Within r2SCAN+rVV10, an antipolar o-Hf<sub>0.5</sub>Zr<sub>0.5</sub>O<sub>2</sub> (001) film (Pbca, freestanding, 6 cation layers thick) (orientation referred to a 10.0 Å × 5.2 Å × 5.1 Å cell, cation planes alternately Hf and Zr, 2 surface O replaced 1:1 with NH per 53 Å² on each face) (remark: not checked against measurements) is found to have an out-of-plane distance between metal-ion layers 1 and 2, numbered from each free surface and averaged over the two of 2.475 Å, an out-of-plane distance between metal-ion layers 2 and 3, numbered from each free surface and averaged over the two of 2.539 Å and an out-of-plane distance between metal-ion layers 3 and 4, numbered from each free surface and averaged over the two of 2.535 Å.
Within r2SCAN+rVV10, a free-standing (110) film of 6 cation layers cut from rutile (P42/mnm) GeO2 (2×1 cell, bare) (remark: not checked against measurements) is found to have an out-of-plane distance between metal-ion layers 1 and 2, numbered from each free surface and averaged over the two of 3.137 Å, an out-of-plane distance between metal-ion layers 2 and 3, numbered from each free surface and averaged over the two of 3.121 Å and an out-of-plane distance between metal-ion layers 3 and 4, numbered from each free surface and averaged over the two of 3.106 Å.
Within r2SCAN+rVV10, a free-standing ZrO<sub>2</sub> slab (parent phase: cubic Fm-3m, orientation: (111), cation layers: 5) (F substituted for O at 2 F per O, 2 O replaced per 45 Å² on each face) (remark: not checked against measurements; the film left that phase as it relaxed, and what it became depends on the search) is found to have an out-of-plane distance between metal-ion layers 1 and 2, numbered from each free surface and averaged over the two of 3.107 Å and an out-of-plane distance between metal-ion layers 2 and 3, numbered from each free surface and averaged over the two of 3.056 Å.